Computed values

Compound; System; Method; Result
Br2 adsorbed on bare TiN(100); coverage 0.86 per nm², reacted: split into 2 × Br (on Ti), 1 Br-Br bond opened; r2SCAN+rVV10; shortest bond from adsorbate Br to surface Ti 2.50 Å
surface-bound SiBr3CH3 on (210)-oriented TiSi (silicon termination, axial lengths b < c < a); -; rev-vdW-DF2; "shortest bond from adsorbate Br to surface Ti 2.92 Å; C-H bond length within the adsorbate 1.10 Å; C-Si bond length within the adsorbate 1.85 Å; longest Si-Br bond length within the adsorbate 2.28 Å"